With PBEsol on HSE06 geometries, we obtain for a pair made of interstitial hydrogen and an aluminum substitutional on titanium in rutile (titanium(IV) oxide) (charge +1, spin 1/2, about C1 symmetry, nucleus: Ti with 6 O at 1.83 to 2.16 Å, 2.14 Å from the atom with the most spin) an isotropic ⁴⁷Ti hyperfine coupling a of 1.97 MHz, an axial ⁴⁷Ti hyperfine coupling b (A∥ = a + 2b) of -0.12 MHz, a quadrupole coupling eQVzz/h of ⁴⁷Ti of 17.3 MHz and a net spin on the atom (in its Voronoi cell) of -0.015 electrons.